Relaxed structures from a DFT study of interstitial Na at the intrinsic stacking fault on (111) in AlN (F-43m)

They can include metastable forms, forms that only their symmetry keeps from distorting, and reference structures, such as a clean host or a free molecule. Many lattices were held, and may come from another functional. Learned potentials proposed many of the starting structures, and made any amorphous part.

A periodic cell with the fault and a point defect at one site (132 Al, 132 N and 1 Na atoms, charge +1), relaxed in r2SCAN:
265
Lattice="9.2651 -5.3492 0 0 10.6984 0 0 0 27.6933" pbc="T T T"
Al 7.705 -2.681 0.024
Al 6.218 -0.023 0.041
Al 9.263 0.018 0.024
Al 7.737 2.668 0.024
Al 9.225 5.326 0.041
Al 3.089 5.397 0.041
Al 6.179 5.367 0.024
Al 1.53 8.013 0.024
Al 4.647 8.013 0.024
Al 3.089 -0.127 0.118
Al 1.434 2.739 0.118
Al 4.743 2.738 0.118
N 4.635 -2.67 1.914
N 7.723 -2.678 1.914
N 6.188 -0.006 1.929
N 7.719 2.671 1.914
N 0.005 5.35 1.914
N 6.173 5.35 1.914
N 9.254 5.343 1.928
N 3.089 5.362 1.928
N 1.542 8.028 1.914
N 3.089 -0.012 1.96
N 1.534 2.681 1.961
N 4.643 2.681 1.96
Al 6.177 -3.566 2.555
Al 9.25 -3.577 2.575
Al 4.65 -0.899 2.575
Al 7.731 -0.897 2.56
Al 3.088 1.783 2.573
Al 6.192 1.773 2.575
Al 1.546 4.477 2.575
Al 4.631 4.477 2.574
Al 7.711 4.452 2.56
Al 0 7.133 2.555
Al 3.088 7.144 2.56
Al 1.527 9.8 2.575
N 6.176 -3.565 4.439
N 7.726 -0.894 4.443
N 7.715 4.455 4.443
N 0 7.133 4.439
N 3.088 7.139 4.443
N 9.262 -3.569 4.452
N 4.637 -0.892 4.452
N 3.088 1.784 4.451
N 6.18 1.781 4.451
N 1.545 4.463 4.452
N 4.631 4.463 4.451
N 1.54 9.807 4.452
Al 3.088 -1.78 5.083
Al 6.181 -1.784 5.081
Al 1.542 0.891 5.085
Al 4.634 0.891 5.085
Al 7.725 0.889 5.081
Al 0.002 3.566 5.083
Al 3.088 3.569 5.085
Al 6.174 3.566 5.083
Al 9.26 3.565 5.081
Al 1.545 6.247 5.081
Al 4.631 6.247 5.081
Al 7.717 6.238 5.081
N 3.088 -1.781 6.966
N 6.178 -1.783 6.965
N 1.543 0.892 6.968
N 4.632 0.892 6.968
N 7.722 0.891 6.965
N 0 3.566 6.967
N 3.088 3.567 6.968
N 6.175 3.566 6.966
N 9.262 3.566 6.965
N 1.544 6.244 6.965
N 4.631 6.244 6.965
N 7.718 6.241 6.965
Al 4.632 -2.672 7.597
Al 7.721 -2.675 7.598
Al 3.088 0.001 7.6
Al 6.177 0 7.597
Al 1.544 2.675 7.6
Al 4.631 2.675 7.6
Al 7.719 2.674 7.598
Al 0.001 5.35 7.598
Al 6.174 5.35 7.598
Al 9.263 5.349 7.597
Al 3.088 5.352 7.597
Al 1.543 8.026 7.598
N 9.263 -5.349 9.485
N 4.632 -2.673 9.485
N 7.72 -2.674 9.485
N 3.087 0.001 9.486
N 6.176 0.001 9.485
N 1.543 2.675 9.486
N 4.631 2.676 9.486
N 7.72 2.675 9.485
N -0.001 5.35 9.485
N 3.087 5.351 9.485
N 6.175 5.35 9.485
N 1.543 8.025 9.485
Al 6.176 -3.565 10.113
Al 9.264 -3.566 10.114
Al 1.543 -0.89 10.114
Al 4.632 -0.89 10.114
Al 7.72 -0.891 10.113
Al 3.087 1.784 10.115
Al 6.176 1.784 10.114
Al 9.264 1.784 10.113
Al 1.543 4.459 10.114
Al 4.631 4.459 10.114
Al 7.719 4.458 10.113
Al 3.087 7.134 10.113
N 6.176 -3.565 12.003
N 9.264 -3.565 12.004
N 1.543 -0.891 12.003
N 4.631 -0.891 12.003
N 7.72 -0.891 12.003
N 3.087 1.784 12.004
N 6.176 1.784 12.003
N 9.264 1.784 12.003
N 1.543 4.459 12.004
N 4.631 4.459 12.003
N 7.72 4.458 12.003
N 3.087 7.133 12.003
Al 7.719 -4.457 12.628
Al 3.087 -1.782 12.628
Al 6.176 -1.782 12.628
Al 9.264 -1.782 12.628
Al 1.543 0.892 12.628
Al 4.631 0.892 12.628
Al 7.72 0.892 12.628
Al 3.087 3.567 12.628
Al 6.176 3.567 12.627
Al 9.264 3.567 12.627
Al 1.543 6.242 12.628
Al 4.631 6.242 12.628
N 7.72 -4.457 14.51
N 3.087 -1.783 14.51
N 6.176 -1.783 14.51
N 9.264 -1.782 14.51
N 1.543 0.892 14.51
N 4.632 0.892 14.51
N 7.72 0.892 14.51
N 3.087 3.567 14.51
N 6.176 3.567 14.51
N 9.264 3.567 14.51
N 1.543 6.241 14.51
N 4.632 6.241 14.51
Al 6.176 -3.565 15.121
Al 9.264 -3.565 15.12
Al 1.543 -0.891 15.12
Al 4.631 -0.891 15.12
Al 7.719 -0.891 15.121
Al 3.087 1.784 15.12
Al 6.176 1.784 15.12
Al 9.264 1.784 15.121
Al 1.543 4.458 15.12
Al 4.632 4.458 15.12
Al 7.72 4.459 15.121
Al 3.087 7.132 15.121
N 6.176 -3.566 17.007
N 1.544 -0.891 17.006
N 4.631 -0.892 17.006
N 7.719 -0.89 17.006
N -0.001 1.784 17.006
N 3.088 1.783 17.005
N 6.176 1.784 17.005
N 1.543 4.457 17.006
N 4.632 4.457 17.005
N 7.722 4.459 17.006
N -0.001 7.133 17.007
N 3.088 7.131 17.006
Al 7.721 -4.456 17.613
Al 6.175 -1.782 17.613
Al 9.263 -1.782 17.611
Al 1.543 0.892 17.61
Al 4.632 0.892 17.61
Al 7.719 0.893 17.613
Al 3.088 3.566 17.61
Al 6.178 3.567 17.611
Al 1.543 6.24 17.613
Al 4.632 6.24 17.613
Al 0 8.916 17.613
Al 3.087 8.914 17.611
N 7.723 -4.455 19.512
N 6.172 -1.782 19.512
N 9.261 -1.781 19.509
N 1.544 0.892 19.509
N 4.631 0.892 19.509
N 7.718 0.894 19.512
N 3.088 3.565 19.509
N 6.18 3.569 19.509
N 1.543 6.237 19.512
N 4.633 6.237 19.512
N 0.003 8.916 19.512
N 3.088 8.911 19.509
Al 7.717 -2.671 20.125
Al 0.001 0.001 20.125
Al 3.088 -0.005 20.116
Al 6.175 0.001 20.125
Al 9.26 0.001 20.124
Al 1.54 2.677 20.116
Al 4.636 2.677 20.116
Al 7.724 2.678 20.124
Al 3.088 5.347 20.125
Al 6.181 5.351 20.125
Al 1.545 8.019 20.125
Al 4.631 8.019 20.124
N 7.712 -2.667 22.025
N 0.005 0.003 22.03
N 3.088 -0.01 22.016
N 6.171 0.003 22.03
N 9.254 0.003 22.025
N 1.535 2.68 22.016
N 4.641 2.679 22.016
N 7.729 2.682 22.025
N 3.088 5.343 22.03
N 6.187 5.353 22.025
N 1.546 8.013 22.025
N 4.63 8.013 22.025
Al 6.176 -3.566 22.645
Al 9.253 -3.558 22.625
Al 4.631 -0.907 22.625
Al 7.714 -0.888 22.647
Al 3.088 1.783 22.593
Al 6.189 1.792 22.625
Al 1.53 4.464 22.625
Al 4.646 4.464 22.625
Al 7.727 4.461 22.647
Al 0 7.132 22.645
Al 3.088 7.125 22.647
Al 1.545 9.792 22.625
N 6.177 -3.566 24.548
N 9.229 -3.555 24.532
N 4.641 -0.929 24.532
N 3.088 1.783 24.469
N 6.213 1.794 24.532
N 1.516 4.484 24.532
N 4.661 4.483 24.532
N 0 7.132 24.548
N 1.536 9.769 24.532
N 7.716 -0.888 24.552
N 7.726 4.461 24.552
N 3.088 7.126 24.552
Al 1.433 0.827 25.082
Al 4.744 0.827 25.082
Al 3.088 3.695 25.082
Al 6.189 -1.799 25.181
Al 9.253 -1.777 25.176
Al 7.741 0.889 25.181
Al 6.188 3.573 25.176
Al 9.253 3.55 25.181
Al 7.701 6.238 25.181
Al 1.536 6.259 25.181
Al 4.64 6.259 25.181
Al 3.088 8.902 25.176
Na 3.089 1.783 26.444
N 7.713 -4.454 27.078
N 6.178 -1.791 27.077
N 9.231 -1.763 27.078
N 1.48 0.855 27.112
N 4.697 0.855 27.112
N 7.729 0.895 27.077
N 3.088 3.64 27.111
N 6.21 3.586 27.078
N 9.264 3.558 27.077
N 1.538 6.246 27.077
N 4.639 6.246 27.077
N 3.089 8.876 27.078

A periodic cell with the fault and a point defect at one site (132 Al, 132 N and 1 Na atoms, charge +1), relaxed in r2SCAN:
265
Lattice="9.2651 -5.3492 0 0 10.6984 0 0 0 27.6933" pbc="T T T"
Al 4.631 -2.673 0.022
Al 7.719 -2.665 0.024
Al 3.098 -0.002 0.024
Al 6.177 0 0.024
Al 1.547 2.685 0.024
Al 4.635 2.676 0.022
Al 7.714 2.668 0.024
Al 0 5.348 0.022
Al 3.089 5.35 0.024
Al 6.168 5.347 0.024
Al 1.551 8.018 0.024
Al 0.001 0 0.258
N 4.636 -2.676 1.909
N 7.725 -2.675 1.915
N 3.086 -0.003 1.915
N 6.177 0.001 1.91
N 1.541 2.675 1.915
N 4.63 2.674 1.91
N 7.72 2.679 1.915
N 3.089 5.35 1.91
N 6.18 5.347 1.915
N 0 5.353 1.909
N 1.546 8.028 1.915
N 0.001 0.001 2.047
Al 4.637 -0.894 2.55
Al 7.722 -0.886 2.55
Al 6.173 1.782 2.55
Al 1.544 4.463 2.55
Al 4.629 4.455 2.55
Al 3.093 7.131 2.55
Al 6.178 -3.566 2.551
Al 1.573 -0.907 2.596
Al 0.001 1.816 2.596
Al 3.088 1.783 2.551
Al 7.694 4.442 2.596
Al 0.001 7.134 2.551
N 6.18 -3.567 4.437
N 4.635 -0.893 4.436
N 7.722 -0.889 4.436
N 3.087 1.782 4.437
N 6.175 1.783 4.436
N 1.544 4.461 4.436
N 4.631 4.456 4.436
N 0.001 7.136 4.437
N 3.092 7.132 4.436
N 1.553 -0.896 4.466
N 0.001 1.793 4.466
N 7.713 4.454 4.466
Al 7.719 -4.456 5.086
Al 3.098 -1.788 5.084
Al 6.18 -1.783 5.072
Al 1.547 0.893 5.086
Al 4.632 0.89 5.072
Al 7.72 0.894 5.072
Al 0.001 3.577 5.084
Al 3.086 3.566 5.072
Al 6.168 3.561 5.084
Al 1.546 6.244 5.072
Al 4.635 6.239 5.072
Al 0 8.913 5.086
N 7.721 -4.457 6.969
N 3.093 -1.785 6.967
N 6.179 -1.783 6.959
N 1.545 0.892 6.969
N 4.632 0.891 6.959
N 7.721 0.894 6.959
N 0.001 3.571 6.967
N 3.087 3.566 6.959
N 6.173 3.564 6.967
N 1.545 6.243 6.959
N 4.634 6.24 6.959
N 0 8.915 6.969
Al 4.637 -2.676 7.595
Al 7.722 -2.673 7.596
Al 0 0 7.599
Al 3.09 -0.001 7.596
Al 6.177 0 7.591
Al 1.544 2.677 7.596
Al 4.629 2.673 7.595
Al 7.72 2.675 7.596
Al 3.089 5.35 7.591
Al 6.176 5.348 7.596
Al 0 5.354 7.595
Al 1.546 8.024 7.596
N 4.635 -2.675 9.483
N 7.722 -2.674 9.485
N 0 0 9.487
N 3.089 0 9.485
N 6.177 0 9.481
N 1.544 2.676 9.485
N 4.631 2.674 9.483
N 7.72 2.675 9.485
N 3.089 5.35 9.481
N 6.176 5.349 9.485
N 0 5.352 9.483
N 1.545 8.024 9.485
Al 6.178 -3.566 10.113
Al 1.545 -0.892 10.113
Al 4.634 -0.892 10.111
Al 7.721 -0.89 10.111
Al 0 1.784 10.113
Al 3.088 1.783 10.113
Al 6.176 1.783 10.111
Al 1.544 4.459 10.111
Al 4.632 4.457 10.111
Al 7.721 4.458 10.113
Al 0 7.133 10.113
Al 3.09 7.132 10.111
N 6.177 -3.566 12.004
N 1.545 -0.892 12.004
N 4.633 -0.892 12.003
N 7.721 -0.891 12.003
N 0 1.784 12.004
N 3.088 1.783 12.004
N 6.176 1.783 12.003
N 1.544 4.458 12.003
N 4.632 4.458 12.003
N 7.721 4.458 12.004
N 0 7.133 12.004
N 3.089 7.132 12.003
Al 7.721 -4.457 12.628
Al 3.089 -1.783 12.627
Al 6.177 -1.783 12.627
Al 1.544 0.892 12.627
Al 4.633 0.891 12.627
Al 7.721 0.892 12.627
Al 0 3.567 12.627
Al 3.088 3.566 12.627
Al 6.176 3.566 12.627
Al 1.544 6.241 12.627
Al 4.633 6.241 12.627
Al 0 8.915 12.627
N 7.72 -4.457 14.511
N 3.089 -1.783 14.511
N 6.177 -1.783 14.511
N 1.545 0.892 14.511
N 4.633 0.892 14.511
N 7.721 0.892 14.511
N 0 3.567 14.511
N 3.088 3.566 14.511
N 6.176 3.566 14.511
N 1.544 6.241 14.511
N 4.632 6.241 14.511
N 0 8.915 14.511
Al 6.176 -3.566 15.122
Al 1.544 -0.891 15.12
Al 4.633 -0.891 15.122
Al 7.721 -0.891 15.122
Al 0 1.783 15.12
Al 3.089 1.783 15.122
Al 6.177 1.783 15.122
Al 1.544 4.458 15.122
Al 4.632 4.458 15.122
Al 7.721 4.458 15.12
Al 0 7.132 15.122
Al 3.088 7.132 15.122
N 6.176 -3.566 17.009
N 1.543 -0.891 17.006
N 4.632 -0.891 17.009
N 7.721 -0.892 17.009
N 0 1.782 17.006
N 3.089 1.784 17.009
N 6.177 1.783 17.009
N 1.544 4.458 17.009
N 4.633 4.458 17.009
N 7.722 4.458 17.006
N 0 7.132 17.009
N 3.088 7.133 17.009
Al 7.721 -4.458 17.612
Al 3.086 -1.782 17.612
Al 6.176 -1.783 17.615
Al 1.544 0.892 17.612
Al 4.633 0.892 17.615
Al 7.721 0.891 17.615
Al 0 3.564 17.612
Al 3.089 3.567 17.615
Al 6.179 3.568 17.612
Al 1.544 6.24 17.615
Al 4.632 6.241 17.615
Al 0 8.916 17.612
N 7.721 -4.458 19.511
N 3.082 -1.779 19.51
N 6.175 -1.782 19.516
N 1.544 0.892 19.511
N 4.634 0.894 19.516
N 7.722 0.89 19.516
N 0 3.559 19.51
N 3.09 3.567 19.516
N 6.183 3.57 19.51
N 1.543 6.239 19.516
N 4.631 6.243 19.516
N 0 8.916 19.511
Al 4.624 -2.669 20.122
Al 7.72 -2.676 20.125
Al 0 0 20.125
Al 3.087 0.002 20.125
Al 6.177 0 20.132
Al 1.545 2.673 20.125
Al 4.641 2.68 20.122
Al 7.723 2.675 20.125
Al 0 5.339 20.122
Al 3.088 5.35 20.132
Al 6.178 5.352 20.125
Al 1.542 8.024 20.125
N 4.608 -2.66 22.019
N 7.714 -2.681 22.03
N 0 0 22.026
N 3.086 0.01 22.03
N 6.177 0.001 22.036
N 1.552 2.668 22.03
N 4.657 2.689 22.019
N 7.731 2.672 22.03
N 0 5.321 22.019
N 3.088 5.35 22.036
N 6.179 5.36 22.03
N 1.534 8.021 22.03
Al 6.145 -3.547 22.608
Al 1.543 -0.891 22.637
Al 4.625 -0.882 22.648
Al 7.716 -0.902 22.648
Al 0 1.782 22.637
Al 3.12 1.802 22.608
Al 6.189 1.785 22.648
Al 1.549 4.447 22.648
Al 4.64 4.468 22.648
Al 7.722 4.459 22.637
Al 0 7.096 22.608
Al 3.077 7.134 22.648
N 6.068 -3.503 24.508
N 1.54 -0.889 24.547
N 0 1.779 24.547
N 3.197 1.847 24.508
N 7.725 4.461 24.547
N 0 7.007 24.508
N 4.613 -0.866 24.551
N 7.709 -0.92 24.551
N 6.208 1.788 24.551
N 1.556 4.429 24.551
N 4.652 4.483 24.551
N 3.057 7.137 24.551
Al 7.533 -4.349 25.095
Al 1.733 1 25.096
Al 0 8.699 25.095
Al 3.085 -1.78 25.184
Al 6.143 -1.747 25.184
Al 7.707 0.845 25.184
Al 4.681 0.904 25.184
Al 0 3.562 25.184
Al 3.123 3.603 25.184
Al 6.181 3.569 25.184
Al 1.559 6.194 25.184
Al 4.585 6.253 25.184
Na 0 0 25.825
N 7.718 -4.455 27.081
N 3.088 -1.782 27.077
N 6.173 -1.781 27.074
N 1.548 0.894 27.081
N 4.636 0.895 27.074
N 7.722 0.888 27.074
N 0 3.566 27.078
N 3.093 3.568 27.074
N 6.178 3.567 27.077
N 1.544 6.237 27.074
N 4.63 6.244 27.074
N 0 8.911 27.081

A periodic cell with the fault and a point defect at one site (132 Al, 132 N and 1 Na atoms, charge +1), relaxed in r2SCAN:
265
Lattice="9.2651 -5.3492 0 0 10.6984 0 0 0 27.6933" pbc="T T T"
Al 4.633 -2.675 0.021
Al 7.722 -2.674 0.02
Al 0.001 0 0.02
Al 3.089 0 0.02
Al 6.178 0 0.021
Al 1.545 2.675 0.019
Al 4.634 2.675 0.02
Al 7.722 2.675 0.021
Al 0.001 5.349 0.02
Al 3.089 5.349 0.02
Al 6.178 5.349 0.021
Al 1.545 8.024 0.021
N 4.633 -2.675 1.915
N 7.721 -2.674 1.914
N 0.001 0 1.914
N 3.089 0 1.914
N 6.177 0 1.915
N 1.545 2.675 1.913
N 4.634 2.675 1.914
N 7.722 2.674 1.915
N 0 5.349 1.914
N 3.089 5.349 1.914
N 6.178 5.349 1.915
N 1.545 8.023 1.915
Al 6.177 -3.566 2.536
Al 1.545 -0.892 2.536
Al 4.633 -0.892 2.536
Al 7.721 -0.892 2.536
Al 0.001 1.783 2.534
Al 3.089 1.783 2.534
Al 6.177 1.783 2.536
Al 1.545 4.457 2.534
Al 4.633 4.458 2.536
Al 7.722 4.457 2.536
Al 0.001 7.132 2.536
Al 3.089 7.132 2.536
N 6.177 -3.566 4.433
N 1.545 -0.892 4.433
N 4.633 -0.892 4.433
N 7.721 -0.892 4.433
N 0.001 1.783 4.43
N 3.088 1.783 4.43
N 6.177 1.783 4.433
N 1.545 4.456 4.43
N 4.633 4.458 4.433
N 7.722 4.457 4.433
N 0 7.132 4.433
N 3.089 7.132 4.433
Al 7.723 -4.457 5.047
Al 1.544 0.891 5.048
Al 4.631 0.892 5.047
Al 0.001 3.566 5.048
Al 3.088 3.566 5.048
Al 1.544 6.238 5.047
Al 3.089 -1.784 5.051
Al 6.177 -1.783 5.051
Al 7.721 0.891 5.051
Al 6.177 3.566 5.051
Al 4.633 6.241 5.051
Al 0 8.915 5.051
N 7.726 -4.455 6.946
N 1.544 0.892 6.948
N 4.627 0.894 6.946
N 0 3.565 6.948
N 3.088 3.565 6.948
N 1.544 6.234 6.946
N 6.176 -1.782 6.952
N 7.72 0.891 6.952
N 6.178 3.567 6.952
N 4.634 6.24 6.952
N 0.001 8.913 6.952
N 3.088 8.913 6.952
Al 4.633 -2.675 7.568
Al 7.722 -2.674 7.562
Al 0.002 0 7.562
Al 3.086 0 7.561
Al 6.169 0.004 7.558
Al 1.544 2.674 7.561
Al 4.631 2.675 7.562
Al 7.721 2.674 7.568
Al 0 5.347 7.562
Al 3.089 5.347 7.562
Al 6.185 5.353 7.558
Al 1.544 8.014 7.558
N 4.632 -2.675 9.473
N 7.724 -2.667 9.467
N 0.008 -0.001 9.467
N 3.079 -0.001 9.467
N 6.154 0.012 9.455
N 9.26 -0.008 9.467
N 1.544 2.674 9.464
N 4.629 2.682 9.467
N 7.721 2.674 9.473
N 3.093 5.341 9.467
N 6.199 5.362 9.455
N 1.544 7.997 9.455
Al 7.692 -0.875 10.046
Al 4.661 4.474 10.046
Al 1.544 9.773 10.046
Al 6.183 -3.559 10.085
Al 4.622 -0.89 10.085
Al 0.002 1.784 10.078
Al 3.085 1.784 10.078
Al 6.17 1.791 10.085
Al 9.261 1.773 10.085
Al 1.544 4.454 10.078
Al 7.731 4.459 10.085
Al 3.092 7.122 10.085
N 7.625 -0.837 11.943
N 4.728 4.512 11.943
N 1.544 9.696 11.943
N 6.196 -3.545 11.988
N 4.604 -0.886 11.988
N 0.015 1.792 11.996
N 3.073 1.792 11.996
N 6.157 1.804 11.988
N 9.256 1.755 11.988
N 1.544 4.439 11.996
N 7.749 4.463 11.988
N 3.097 7.104 11.988
Al 9.1 -1.689 12.525
Al 1.544 0.702 12.525
Al 3.252 3.66 12.525
Al 7.727 -4.455 12.62
Al 6.136 -1.772 12.618
Al 4.626 0.895 12.62
Al 7.69 0.92 12.618
Al 9.255 3.525 12.618
Al 6.217 3.577 12.618
Al 1.544 6.233 12.62
Al 4.663 6.27 12.618
Al 3.098 8.874 12.618
Na 1.544 2.674 13.464
N 6.173 -1.783 14.5
N 9.233 -1.765 14.495
N 1.544 0.855 14.495
N 4.648 0.882 14.506
N 7.718 0.894 14.5
N 3.12 3.584 14.495
N 6.181 3.567 14.5
N 9.264 3.562 14.5
N 4.635 6.243 14.5
N 7.705 6.232 14.506
N 1.544 6.258 14.506
N 3.09 8.911 14.5
Al 6.17 -3.563 15.133
Al 4.633 -0.899 15.133
Al 7.701 -0.88 15.142
Al 6.183 1.786 15.133
Al 9.259 1.786 15.133
Al 4.652 4.469 15.141
Al 7.721 4.45 15.133
Al 3.095 7.136 15.133
Al 1.544 9.783 15.141
Al 9.208 -3.599 15.183
Al 3.145 1.75 15.183
Al 1.544 4.523 15.183
N 6.177 -3.565 17.011
N 9.262 -3.568 17.033
N 4.632 -0.892 17.011
N 7.719 -0.89 17.016
N 3.092 1.781 17.033
N 6.177 1.784 17.011
N 1.544 4.461 17.033
N 4.635 4.459 17.016
N 7.722 4.457 17.011
N 0 7.131 17.011
N 3.089 7.131 17.011
N 1.544 9.804 17.016
Al 3.09 -1.785 17.643
Al 6.175 -1.784 17.644
Al 7.721 0.893 17.644
Al 6.179 3.565 17.644
Al 9.264 3.565 17.644
Al 4.633 6.242 17.644
Al 9.259 -1.78 17.654
Al 1.544 0.884 17.654
Al 4.643 0.885 17.653
Al 3.095 3.57 17.654
Al 7.711 6.235 17.653
Al 1.545 6.252 17.653
N 3.09 -1.783 19.528
N 6.178 -1.784 19.528
N 1.545 0.891 19.533
N 4.636 0.89 19.533
N 7.722 0.892 19.528
N 0 3.566 19.533
N 3.09 3.567 19.533
N 6.177 3.566 19.528
N 1.545 6.244 19.533
N 4.633 6.241 19.528
N 7.719 6.239 19.533
N 0 8.916 19.528
Al 4.633 -2.675 20.165
Al 7.72 -2.675 20.168
Al 3.09 -0.001 20.168
Al 6.18 -0.002 20.167
Al 1.545 2.675 20.169
Al 4.635 2.674 20.168
Al 7.722 2.675 20.165
Al 6.175 5.348 20.167
Al 0 5.351 20.168
Al 3.089 5.351 20.168
Al 1.545 8.027 20.167
Al -0.001 10.697 20.168
N 4.633 -2.674 22.05
N 7.722 -2.675 22.052
N 0.001 0 22.052
N 3.09 0 22.052
N 6.179 -0.001 22.052
N 1.545 2.675 22.053
N 4.634 2.675 22.052
N 7.722 2.675 22.05
N 0.001 5.35 22.052
N 3.089 5.35 22.052
N 6.177 5.349 22.052
N 1.545 8.025 22.052
Al 6.177 -3.566 22.684
Al 1.545 -0.891 22.684
Al 4.634 -0.892 22.684
Al 7.722 -0.892 22.684
Al 0.001 1.783 22.684
Al 3.09 1.783 22.684
Al 6.178 1.783 22.684
Al 1.545 4.458 22.684
Al 4.633 4.458 22.684
Al 7.721 4.458 22.684
Al 0.001 7.133 22.684
Al 3.089 7.133 22.684
N 6.178 -3.566 24.571
N 1.545 -0.891 24.572
N 4.634 -0.891 24.571
N 7.722 -0.891 24.572
N 0.001 1.783 24.571
N 3.09 1.783 24.571
N 6.178 1.783 24.571
N 1.545 4.458 24.571
N 4.634 4.458 24.572
N 7.722 4.458 24.571
N 0.001 7.133 24.571
N 3.089 7.133 24.571
Al 7.722 -4.458 25.199
Al 3.089 -1.783 25.199
Al 6.178 -1.783 25.199
Al 1.545 0.892 25.199
Al 4.634 0.892 25.199
Al 7.722 0.892 25.199
Al 0.001 3.566 25.199
Al 3.089 3.566 25.199
Al 6.178 3.566 25.199
Al 1.545 6.241 25.199
Al 4.633 6.241 25.199
Al 0.001 8.916 25.199
N 7.722 -4.458 27.09
N 3.089 -1.783 27.089
N 6.178 -1.783 27.089
N 1.545 0.891 27.089
N 4.634 0.892 27.089
N 7.722 0.892 27.089
N 0.001 3.566 27.089
N 3.09 3.566 27.089
N 6.178 3.566 27.09
N 1.545 6.241 27.089
N 4.634 6.241 27.09
N 0.001 8.915 27.09
